First-principles data

Formula	Space group	Case	Method	Result
intermetallic Ca5Bi3	P6_3/mcm	-	PBEsol	N(E) within ~0.4 eV of E_F 0.321 states/eV per atom
CrN	P63mc	-	AM05	N(E) within ~0.4 eV of E_F 0.633 states/eV per atom
intermetallic MnFePtNi	Pmm2	-	PBE	N(E) within ~0.4 eV of E_F 0.962 states/eV per atom; highest spin moment of any atom 3.511 μB
zirconium tantalum niobium nitride ZrTaNb4N6	P3m1	at 20 GPa	PBEsol	N(E) within ~0.4 eV of E_F 0.414 states/eV per atom